Simulation summary

* AuAg2In in Fm-3m, at 6 GPa: WC atomic volume 17.2 A^3/atom